With HSE06 + Boltzmann transport with a constant mean free path, we obtain for LaAlSi2 (space group P-3m1, no. 164) (r2SCAN lattice parameters and atomic positions) (remark: not checked against measurements) a transverse orbital magnetoresistance Δρ/ρ (averaged over three axes, with field times mean free path at 100 T nm) of 2.2 %, a transverse orbital magnetoresistance Δρ/ρ (averaged over three axes, with field times mean free path at 1000 T nm) of 80 %, a longitudinal orbital magnetoresistance Δρ/ρ (averaged over three axes, with field times mean free path at 100 T nm) of 1.8 % and a longitudinal orbital magnetoresistance Δρ/ρ (averaged over three axes, with field times mean free path at 1000 T nm) of 32 %.
Calculations on an O atom (bonded to 3 Ga; 3.96 Å from the defect) (the higher in coupling of 2 such) at an O vacancy (charge +2; the missing O was bonded to 3 Ga; nearest metals Ga at 1.7 Å, Ga at 2.0 Å, Ga at 2.0 Å, Ga at 3.0 Å and Ga at 3.5 Å) in am-Ga2O3 with r2SCAN meta-GGA (remark: such values missed their lab check; a learned potential made the glass; includes a lasting rearrangement of the glass) yield a quadrupole coupling C_Q of ¹⁷O of 7.42 MHz and a field-gradient asymmetry η of 0.31.
With ωB97M(2)//PBE0-D3(BJ), we obtain for the gas-phase reaction NiCl2(PH3) → NiCl2 + PH3 (remark: this method missed its lab check; a ground state's spin is unsure) a bond dissociation enthalpy at 298 K of 86.3 kJ/mol.
Calculations on F on O's site in cubic Sc2O3 (space group Ia-3) (in its lowest form at each charge) with r2SCAN meta-GGA (remark: the supercell may bias an open shell's anisotropy; not checked against measurements) yield a lowest principal value of the elastic dipole (positive if it expands the crystal) (charge 0) of 3.2 eV, a middle principal value of the elastic dipole (positive if it expands the crystal) (charge 0) of 4.3 eV and a highest principal value of the elastic dipole (positive if it expands the crystal) (charge 0) of 4.8 eV.
With optB88-vdW//rev-vdW-DF2, we obtain for the dissociation of adsorbed CH3CHCHC into adsorbed CH2CHCHC and H on Rh(111) (remark: not checked against measurements) a reaction energy (each species adsorbed separately) of -0.25 eV.
Calculations on [Co(C2H3N4)(H2O)5]⁺ in aqueous solution (octahedral, quartet, ligand bound by 1 ring N; ligand, in any protonation state: 3-amino-1,2,4-triazole) with ωB97M-V/SMD//B3LYP-D4 with no outer waters yield a HOMO energy of -9.173 eV, a LUMO energy (may be a diffuse state) of 0.509 eV, a continuum solvation energy of -334.9 kJ/mol and a dipole moment (about the center of mass) of 11.51 D.
Calculations on a Cu interstitial (Cu_i) in α-quartz SiO2 (space group P3221, no. 154) (charge +2, spin 1/2, about C1 symmetry, nucleus: Cu with 4 O at 1.89 to 2.26 Å, part of the defect and with the most spin) with HSE06 hybrid DFT (remark: transition-metal guests' couplings missed their lab check; much of the isotropic part may be the PAW potential's error; the orbital term is left out, and may be large) yield a principal ⁶³Cu hyperfine value (smallest in size) of -32.1 MHz, a principal ⁶³Cu hyperfine value (middle in size) of -302 MHz, a principal ⁶³Cu hyperfine value (largest in size) of 719 MHz and a core-polarization part of the isotropic ⁶³Cu hyperfine coupling of -234 MHz.
With RPBE, we obtain for TiN (space group Fm-3m, no. 225) (uniaxial strain ⊥ (111), zero transverse strain) (remark: past the first instability in r2SCAN) a true tensile stress (at 51% tensile strain) of 87.1 GPa.
With PBE0-D3(BJ)//ωB97X-D3(BJ), we obtain for the gas-phase protolysis Mo(CH2CHCH2)Cp(CO)2 + HCOOH → Mo(CH2CHCH2)(HCOO)(CO)2 + CpH (remark: the same calculation in ωB97M-V missed its lab check on activation energies; part of the path wasn't followed, so the barrier may be higher) an activation enthalpy at 298 K (from separated reactants, singlet path) of 142.1 kJ/mol.
With LC-ωPBE-D3(BJ)/SMD//B3LYP-D4, we obtain for the aqueous-phase F⁻ attack that cleaves the Si–N bond of the SiN_x model cluster Si(NHSiH3)3-NH2 (associative pathway, 3 additional explicit waters, etchant concentration 1 mol/L) (remark: this method missed its lab check) a Gibbs energy of the reactant complex relative to the separated reactants (25 °C) of 31.0 kJ/mol, a Gibbs energy of the first transition state relative to the separated reactants (Si-F forms, 25 °C) of 59.0 kJ/mol, a Gibbs energy of the first intermediate relative to the separated reactants (adduct, 25 °C) of 50.9 kJ/mol, a Gibbs energy of the second intermediate relative to the separated reactants (adduct, 25 °C) of 42.4 kJ/mol, a Gibbs energy of the third transition state relative to the separated reactants (Si-N breaks, 25 °C) of 72.8 kJ/mol and a Gibbs energy of the product complex relative to the separated reactants (25 °C) of -5.2 kJ/mol.
With r²SCAN+rVV10//rev-vdW-DF2, we obtain for the reaction CCCCC* → CCC* + C2* on Si-terminated tetragonal MoSi2(112) (remark: the same calculation in rev-vdW-DF2 missed its lab check; the surface itself rearranges) an activation barrier from the adsorbed reactant of 2.19 eV.
Calculations on WO2Cl* → WO2* + Cl* on the Si-terminated tetragonal WSi2(112) surface with optB88-vdW//rev-vdW-DF2 (remark: the same calculation in rev-vdW-DF2 missed its lab check; the saddle has no imaginary mode on a rigid slab; the surface itself rearranges) yield an activation barrier from the adsorbed reactant of 0.27 eV.
With r²SCAN+rVV10, we obtain for initially bare Cu(111), after adsorbing 13.7 S per nm² (0.66 nm² cell) (remark: a rebuilt layer, which a real surface needn't reach; this method missed its lab check on level shifts) a work function of 5.17 eV and a change in work function from the unmodified surface of 0.23 eV.
With optB88-vdW//rev-vdW-DF2, we obtain for the reaction Co(CH3C(O)CHC(CH2)O)(acac)* → Co(acac)* + CH3C(O)CHC(CH2)O* on Co(0001) (acac: acetylacetonate) (remark: this method puts whole depositions too far uphill) a reaction energy (each species adsorbed separately) of 0.57 eV.
With r2SCAN meta-GGA, we obtain for the intrinsic stacking fault (ISF) on (111) in CdTe (space group F-43m, no. 216) an expansion normal to the fault of 0.021 Å and a step in an electron's potential energy across the fault (going towards the cation face) of 0.015 eV.
With CCSD(T)//PBE0-D3(BJ), we obtain for the gas-phase reaction Pt(MeCp)Me3 + SiH4 → Pt(MeCp)HMe2 + SiH3Me (remark: not checked against measurements; oxidative addition wasn't searched) an activation enthalpy at 298 K (one step, from separated reactants) of 173.2 kJ/mol.
Calculations on an extra Cd atom in fluorosilicate glass (SiOF) with 7% F (charge +2, mean over cells' lowest sites) with r2SCAN meta-GGA (remark: this method missed its lab check; the glass is a bond-switching model) yield a distance from Cd to its nearest atom of 2.23 Å.
Calculations on the reaction [C2H3O2]* + Mo(PhEt)2 → [C2H3O2]Mo(PhEt)* + PhEt (Mo(PhEt)2 = bis(ethylbenzene)molybdenum) at a full inhibitor layer of acetic acid (bound by AcOH + NH2* → C2H3O2* + NH3; 4.3 per nm²) on a-Si3N4 with 4.3 NH2/nm² and 4.3 NH/nm² (1.16 nm² periodic slab model) with HSE06-D3(BJ)//r²SCAN+rVV10 (remark: not checked against measurements; crowded by its periodic images; from a constrained structure, not a true saddle; its edge-sharing tetrahedra may be unusually reactive; one patch of a glass that a learned potential made; the slab has a lower form; the top may be a constrained point on the way into the layer) yield an activation barrier (from the adsorbed state) of 2.65 eV.
Calculations on an O atom (bonded to 4 In at 2.06 to 2.60 Å) in am-In2O3 (undefected host, quenched structure no. 4) with HSE06 on r²SCAN geometries (remark: such values missed their lab check; a learned potential made the glass) yield a quadrupole coupling C_Q of ¹⁷O of -1.94 MHz.
With r²SCAN+rVV10, we obtain for rutile TiO2 ((110) film clamped to the lattice of MoO2, space group Imma, the ideal rutile cell's axes a ≤ b) (remark: not checked against measurements; from finite fields, so perhaps 2-3% low) an optical permittivity along a of 5.64, an optical permittivity along b of 5.64 and an optical permittivity along c of 7.09.
Calculations on interstitial Zr in diamond cubic Si (space group Fd-3m) (charge +1, spin 3/2, about Td symmetry) with r²SCAN on HSE06 geometries yield a net spin on all the Si atoms of 2.17 electrons and a net spin on all the Zr atoms of 0.83 electrons.
Calculations on a surface Al atom (bonded to 5 O, and to F of the adsorbate; 5.5 Å below the adsorbate-free surface's top heavy atom) beside reacted HF (split into F (on Al) and H (on O)) on am-Al2O3 with a surface F concentration of 7.2 at./nm² (adsorbed at a surface density of 0.90 × 10¹⁴ per cm²) with r²SCAN ΔSCF on r²SCAN+rVV10 geometries (remark: its lab check passed, but had no case like this; one small patch, and a learned potential made the glass; the surface is metastable, as it has a lower form; other products may be lower) yield a core-level Al 2p3/2 binding-energy shift (relative to the substrate's own line) of 0.03 eV, an initial-state part of the Al 2p3/2 shift (relative to the substrate's own line) of 0.05 eV and a final-state (screening) part of the Al 2p3/2 shift (relative to the substrate's own line) of -0.02 eV.
Calculations on HfCl4 adsorbed on hydroxylated rutile SnO2(110), with 4.7 terminal OH and 4.7 bridging OH per nm² (coverage 0.78 per nm², intact) with RPA@PBEsol//r²SCAN+rVV10 (remark: not checked against measurements; depends on the slab's thickness) yield an adsorption energy (negative if bound) of -1.73 eV.
Calculations on the ligand transfer Cl* + Zn(C2H5)2 → C2H5* + ZnCl(C2H5), which hands C2H5 to a top Hf atom (originally bonded to 4 O and 3 Cl) on chlorinated m-HfO2(-111) with 9.2 Cl/nm² (in-plane supercell area: 1.31 nm2) with r²SCAN+rVV10 (remark: not checked against measurements; includes the strain of a crowded layer) yield an adsorption energy before reaction (negative if bound) of -0.55 eV.